{"formula": "NaLaBaS3", "sg": "#63", "xc": "PBE0", "volume per atom [Å³ per atom]": 27.4}
{"formula": "MoAlOCl4", "sg": "C2/m", "xc": "r2SCAN+rVV10", "volume per atom [Å³ per atom]": 21.6}